| Compound | Symmetry | Case | experimental value | Method | Remark | Result |
|---|---|---|---|---|---|---|
| orthorhombic CuAlNBr | I2_12_12_1 | +1.6% biaxial (001) strain at constant perpendicular cell length | - | PBEsol | - | energy difference ΔE with respect to the unstrained lattice 5.862 meV atom⁻¹; direction-averaged in-plane stress σip (positive for tension) 3.603 GPa |
| AlIn | R-3m | - | - | r2SCAN | - | K0 52 GPa |
| tetragonal SnSiO4 | I-4 | - | - | PBEsol | doubtful: it includes the strain energy of another functional's geometry | formation energy -2.05 eV atom⁻¹ |
| HfZrO4 | Pmmn | -3% biaxial strain in the (001) plane | - | PBEsol | - | length of lattice vector a 3.462 Å; cell parameter along the b axis 3.462 Å; c-axis lattice parameter 10.47 Å; density 8.834 g/cc; average nearest-neighbor distance ⟨dNN⟩ 2.037 Å; shortest Hf–neighbor distance in the first coordination shell 2.031 Å |
| orthorhombic MgZn2O3 | Imm2 | +3% isotropic strain within the (001) plane | - | PBE | - | longest Mg bond length in the first coordination shell 1.998 Å; out-of-plane strain ε⊥ for the (001) orientation -4.671 % |
| monoclinic CdZnW2O8 | P2 | - | - | CHGNet 0.3.0 (machine-learned potential) | - | volume 12.4 Å3/atom |
| Na2CrNiO4 | Imma | - | - | PBE+U | - | length of lattice vector a 6.067 Å; cell parameter along the b axis 6.306 Å; c-axis lattice parameter 8.742 Å |
| monoclinic CrCoB8 | C2/m | - | - | PBE | - | computed electronic band gap 0.00 eV |
| orthorhombic TaNbAsP | Imm2 | -3% isotropic strain within the (001) plane | - | MACE-MPA-0 (machine-learned potential) | - | energy difference ΔE with respect to the unstrained lattice 38.97 meV atom⁻¹; direction-averaged in-plane stress σip (positive for tension) -12.82 GPa |
| Bi5SbTe9 | - | sheet | - | HSEsol | - | computed lowest direct bandgap 1.546 eV |
| Mg2Cd3Hg3O8 | Pm | - | - | SevenNet-l3i5 (machine-learned potential) | without LO-TO splitting | maximum zone-center phonon frequency (no LO-TO splitting) 505 cm-1 |
| Co2Ni2SiGe | P3m1 | - | - | MS2 | - | magnetic moment 0.37 μ_B/atom |
| orthorhombic NbW4 | Fmmm | - | - | PET-OMat-S (machine-learned potential) | - | volume 16.5 Å3/atom |
| orthorhombic CuBiS2 | Pnma | +1.2% isotropic strain within the (001) plane | unstrained CuBiS2 (Pnma): band gap = 1.65 eV (approximate value) | PBEsol+U | - | computed lowest direct bandgap 0.766 eV |
| monoclinic tungsten(VI) oxide | P2_1/c | +1.5% isotropic strain within the (001) plane | - | PBE | - | longest O bond length in the first coordination shell 2.033 Å; out-of-plane strain ε⊥ for the (001) orientation -2.191 % |
| trigonal Mo4SSe7 | P3m1 | -1% isotropic strain within the (0001) plane | - | r²SCAN+D3(BJ) | - | volume 19.8 Å3/atom |
| rutile MnF2 | P42/mnm | - | ordered moment = 5 μB (rutile, for Mn) | PBEsol+U | - | maximum site-projected spin moment 4.546 μB |
| indium monoselenide (InSe) | - | sheet | - | PBE | - | valence band maximum below the vacuum level 5.95 eV |
| monoclinic ZrTiN2 | P2/m | uniaxial strain ∥ [001]: -1.2% | - | PBEsol | - | longest Ti bond length in the first coordination shell 2.184 Å; average transverse strain 0.344 % |
| rhombohedral Co3NiSi4 | R3 | +2.4% uniaxial deformation along [0001], cell otherwise fixed | - | LDA | - | D(E) averaged from about 0.2 eV below to about 0.2 eV above EF 0.395 states/eV per atom; σ_uniaxial (tensile > 0) 9.057 GPa |
| trigonal Cd6S4SeTe | P3m1 | - | - | PBEsol | - | density 5.203 g/cc; average nearest-neighbor distance ⟨dNN⟩ 2.558 Å; length of lattice vector a 4.227 Å; c-axis lattice parameter 20.82 Å; mean Cd-site bond distance (CN = 4) 2.597 Å |
| orthorhombic LaNiGa2 | Cmmm | at a pressure of 9 GPa | - | PBEsol | - | D(E) averaged from about 0.2 eV below to about 0.2 eV above EF 0.688 states/eV per atom |
| tetragonal TaVCN | P4/mmm | - | - | r²SCAN+rVV10 | doubtful: it includes the strain energy of another functional's geometry | formation energy -0.90 eV atom⁻¹ |
| schreibersite (triiron phosphide) | - | uniaxial strain ∥ [001]: +1% | - | PBEsol | - | average transverse strain -0.328 % |
| orthorhombic NiCoB2 | Pmn2_1 | - | - | MACE-MPA-0 (machine-learned potential) | - | formation energy -0.31 eV atom⁻¹ |
| B4 magnesia | - | strained +3% in shear between [11-20] and [1-100] | - | MACE-MPA-0 (machine-learned potential) | - | energy difference ΔE with respect to the unstrained lattice 1.743 meV atom⁻¹; shearing stress 1.534 GPa |
| rhombohedral KTaS3 | R3c | - | - | vdW-DF-cx | - | computed electronic band gap 0.57 eV |
| orthorhombic SrTaNO2 | Pmm2 | - | SrTaNO2 (I4/mcm): optical gap = 2.1 eV (powder, diffuse reflectance onset) | HSE06@PBE | - | computed lowest direct bandgap 2.152 eV |
| orthorhombic Fe2Co | Fmmm | +1.5% isotropic strain within the (010) plane | - | PET-OMat-S (machine-learned potential) | - | volume 11.7 Å3/atom |
| tetragonal YCo2Si2 | I4/mmm | - | - | PET-OMat-S (machine-learned potential) | - | formation energy -0.83 eV atom⁻¹ |
| hexagonal TaWN2 | P-6m2 | - | - | rev-vdW-DF2 | - | D(E) averaged from about 0.2 eV below to about 0.2 eV above EF 0.411 states/eV per atom; average Fermi velocity 5.636 10⁵ m/s |
| cubic iron (Fe) | Im-3m | +1.6% biaxial (001) strain at constant perpendicular cell length | unstrained Fe (bcc, Im-3m): ordered moment = 2.2 μB (for Fe, 0 K, neutron diffraction) | LDA | - | D(E) averaged from about 0.2 eV below to about 0.2 eV above EF 1.028 states/eV per atom; average Fermi velocity 4.094 10⁵ m/s; spin polarization P close to the Fermi level 36.50 %; maximum site-projected spin moment 1.996 μB; energy difference ΔE with respect to the unstrained lattice 8.615 meV atom⁻¹; direction-averaged in-plane stress σip (positive for tension) 8.339 GPa |